SevenNet-l3i5 (machine-learned potential) gives AgNi$_{2}$AlO$_{4}$ in #121 (biaxially strained by +2.4% in the (110) plane, cell otherwise fixed) (remark: doubtful: the cells may differ in a second way, such as a distortion that only some of them made, so their differences needn't come from the stated change; without LO-TO splitting) a highest phonon wavenumber at q = 0 (without LO–TO splitting) of 633 cm⁻¹.